Calculated properties

According to r²SCAN+rVV10, an unsupported monoclinic θ-Al₂O₃(001) film (C2/m, 6 cation layers) (indexed on a 11.8 × 2.9 × 5.6 Å cell, 2×1 cell, with 1 × (3 O replaced by 2 N) on each face per 34 Å² cell) (remark: not checked against measurements) has a tensile surface stress along the 5.81 Å in-plane lattice vector (compression negative) of -2.46 N/m, a transverse surface stress (90° to the 5.81 Å cell axis, tensile > 0) of 9.12 N/m and a magnitude of the surface shear stress along the 5.81 Å cell edge of 0.22 N/m.